Crystal, Space group, Method, Result
monoclinic Y3Ni2Ga4, C2/m, r²SCAN, resistivity–mean free path product along the worst axis 32.8 ×10⁻¹⁶ Ω m²
monoclinic Mg2Pd3Zn4, C2/m, r²SCAN, resistivity–mean free path product along the worst axis 12.9 ×10⁻¹⁶ Ω m²
Ca2Mg2Cu, Cmc21, r²SCAN, resistivity–mean free path product along the worst axis 29.2 ×10⁻¹⁶ Ω m²
monoclinic Mg3Ga7, C2/m, r²SCAN, resistivity–mean free path product along the worst axis 10.3 ×10⁻¹⁶ Ω m²
hexagonal Sc3Mg3IrGe2, P-62m, r²SCAN, resistivity–mean free path product along the worst axis 26.1 ×10⁻¹⁶ Ω m²
orthorhombic Ca2Pt2Si, Fdd2, r²SCAN, resistivity–mean free path product along the worst axis 70.3 ×10⁻¹⁶ Ω m²
orthorhombic Ba5Pt, Pmma, r²SCAN, resistivity–mean free path product along the worst axis 97.6 ×10⁻¹⁶ Ω m²; spin polarisation of the current 18 %
tetragonal CaHfZn2, P4/mmm, r²SCAN, resistivity–mean free path product along the worst axis 45.4 ×10⁻¹⁶ Ω m²
triclinic TlAg2MnCl6, P1, r2SCAN+U+rVV10, resistivity–mean free path product along the worst axis 285 ×10⁻¹⁶ Ω m²; spin polarisation of the current 91 %
tetragonal V5CrGa2, I4/mmm, r²SCAN, resistivity–mean free path product along the worst axis 70.8 ×10⁻¹⁶ Ω m²
Y2TaMnSi2, P-4m2, r²SCAN, resistivity–mean free path product along the worst axis 33.7 ×10⁻¹⁶ Ω m²; spin polarisation of the current 8 %
tetragonal LaYGa2, P4/mmm, r²SCAN, resistivity–mean free path product along the worst axis 29.6 ×10⁻¹⁶ Ω m²
trigonal GdAl2Si2, P-3m1, r²SCAN, resistivity–mean free path product along the worst axis 77.2 ×10⁻¹⁶ Ω m²; spin polarisation of the current 3 %
trigonal Sc3AgZn8, P3m1, r²SCAN, resistivity–mean free path product along the worst axis 26.3 ×10⁻¹⁶ Ω m²
rhombohedral YScPd4Zn2, R-3m, r²SCAN, resistivity–mean free path product along the worst axis 15.3 ×10⁻¹⁶ Ω m²
YV2Si2, I4/mmm, r²SCAN, resistivity–mean free path product along the worst axis 82.5 ×10⁻¹⁶ Ω m²
monoclinic Eu2Os2Si2B, C2/m, r²SCAN, resistivity–mean free path product along the worst axis 39.9 ×10⁻¹⁶ Ω m²
Nb3Mn8Ga, P3m1, r²SCAN, resistivity–mean free path product along the worst axis 53.1 ×10⁻¹⁶ Ω m²
tetragonal YRuPd2B, P4/mmm, r²SCAN, resistivity–mean free path product along the worst axis 53.2 ×10⁻¹⁶ Ω m²
Ba2In4Ga3Ge, P-4m2, r²SCAN, resistivity–mean free path product along the worst axis 86.5 ×10⁻¹⁶ Ω m²
orthorhombic SrCaNi2, Amm2, r²SCAN, resistivity–mean free path product along the worst axis 41.1 ×10⁻¹⁶ Ω m²
orthorhombic Hf3Rh2Pd, Cmmm, r²SCAN, resistivity–mean free path product along the worst axis 9.93 ×10⁻¹⁶ Ω m²
Rh3CuAl4, Pmmm, r²SCAN, resistivity–mean free path product along the worst axis 20.2 ×10⁻¹⁶ Ω m²
Mg3RhGa4, C2/m, r²SCAN, resistivity–mean free path product along the worst axis 23.9 ×10⁻¹⁶ Ω m²